PBEsol+D3(BJ) predicts that InAl2GaP4 (space group #25) has an enthalpy of mixing ΔH_mix from the Pmm2 end members InGa3P4 and InAl3P4 of -0.114 meV per atom.
PBEsol+D3(BJ) gives InAlGa2P4 (space group Pmm2) an enthalpy of mixing ΔH_mix from the Pmm2 end members InGa3P4 and InAl3P4 of 3.718 meV per atom.